Simulation summary

Q: What does one-shot HSE06 on r²SCAN+rVV10 orbitals and geometries give for a vacuum-separated ZrO2 (-111) slab containing 10 cation layers and constructed from the monoclinic structure (space group P21/c) (clean slab) (remark: not checked against measurements; the k-mesh can miss a band edge)?
A: The χ (bulk CBM, two-surface average) is 2.59 eV.

Q: What does harmonic transition-state theory on rev-vdW-DF2 give for the reaction NH3* + Cl* → NH2* + HCl* on Si-terminated CoSi2(111) (remark: this method missed its lab check on barriers; a lower minimum lies just before the saddle)?
A: The log10(kf/s⁻¹) at 200 °C, per site at unit coverages is 3.0, the log10(kf/s⁻¹) at 300 °C, per site at unit coverages is 4.8 and the log10(kf/s⁻¹) at 400 °C, per site at unit coverages is 6.1.

Task: estimate the ωB97M-V//ωB97X-D3(BJ) result for dissociative ionization of gas-phase ZrF3Cl by electron impact to give ZrF3⁺ + Cl + 2e⁻ (remark: not checked against measurements).
Answer: Eth (thermochemical, 0 K) 12.97 eV

Q: What does optB88-vdW//r²SCAN+rVV10 give for the reaction RuO4 → RuO4* (between the inhibitors) at a full inhibitor layer of CF3COOH (bound by CF3COOH → C2O2F3* + ½ H2; 6.3 per nm²), less one molecule per cell, on bare Ru(0001) (1.57 nm² cell) (remark: not checked against measurements; the inhibitors move aside, over an unknown barrier)?
A: The ΔE, separated reactants → adsorbed products is -3.84 eV.

Task: estimate the RPBE on r²SCAN+rVV10 geometries result for a wurtzite-phase AlN(0001) capacitor with IrO2-terminated SrIrO3(001) top and bottom electrodes shorted together (8 cation planes thick, cubic perovskite SrIrO3 strained to fit the film, single domain) (remark: not checked against measurements; an electrode reconstructed; an interface reacted).
Answer: out-of-plane electric field in the film (negative when opposite to the polarization) -2.6 MV/cm

Task: estimate the r²SCAN result for a Zn atom (bonded to 5 O; 3.29 Å from the defect) at an O vacancy holding one H (charge +1; as H on metal; the missing O was bonded to 1 Ga and 3 Zn; nearest metals Zn at 1.8 Å, Zn at 1.9 Å, Zn at 2.3 Å, Ga at 2.8 Å and Zn at 3.3 Å) in amorphous In-Ga-Zn oxide (In:Ga:Zn = 1:3:6) (remark: such values missed their lab check; a learned potential made the glass).
Answer: ⁶⁷Zn quadrupolar coupling constant C_Q 13.9 MHz and quadrupolar asymmetry parameter ηQ 0.69

Q: What does ωB97M-V/SMD//B3LYP-D4 give for Si–H bond scission by OH⁻(aq) in the SiGe model cluster Si(GeH3)(SiH3)2–H (explicit solvation by 3 further H2O, 1 mol dm⁻³ etchant, by an associative mechanism) (remark: this method missed its lab check)?
A: The overall free-energy barrier ΔG‡ (25 °C, largest climb from the reactants or any earlier minimum) is 77.6 kJ/mol, the log10 of the per-bond transition state theory rate in s⁻¹ at 25 °C in 1 M etchant is -0.8 and the dilute-limit log k at 25 °C (k = second-order Eyring rate constant per bond in M⁻¹ s⁻¹) is -0.8.

Task: estimate the TASK on r²SCAN+rVV10 geometries result for a shorted capacitor of polar (Pca21) Hf0.5Zr0.5O2 (001) between N-ended NbN(111) electrodes (8 cation planes thick, ordered alloy, rock-salt NbN strained to fit the film, abrupt single-domain model, polarization counted from cubic fluorite) (remark: the same calculation in HSE06 missed its lab check; an electrode reconstructed).
Answer: electron barrier height for polarization directed away from the interface 2.42 eV, Schottky barrier for electrons ΦBn (P toward the contact) 3.99 eV, p-type SBH (polarization away from the interface) 3.00 eV and Schottky barrier for holes ΦBp (P toward the contact) 1.44 eV